{"formula": "As2CuZr6", "case": "(10-10)-oriented film, ≈13-Å-thick layer with the outermost Zr substituted by Nb, indices in the ordered crystal's lattice basis", "xc": "HSE06", "magnetization M [μB/atom]": 0.19}
{"formula": "orthorhombic InTi2", "sg": "Cmcm, orthorhombic", "case": "(001) surface, film thickness 12.0 Å", "xc": "HSEsol", "electronic density of states near the Fermi level (within about 0.2 eV) [states/eV per atom]": 0.887}
{"formula": "tetragonal FeGeHf", "sg": "I4/mmm, tetragonal", "case": "(001) surface, film thickness 19.7 Å", "xc": "PBEsol", "electronic density of states near the Fermi level (within about 0.2 eV) [states/eV per atom]": 0.619, "spin polarization near EF [%]": -22.33, "largest on-site spin moment [Bohr magnetons]": 1.630}
{"formula": "tetragonal MoSc2Si2", "sg": "P4/mbm, tetragonal", "case": "(100) surface, film thickness 6.7 Å", "xc": "HSE06", "WF [eV]": 3.72}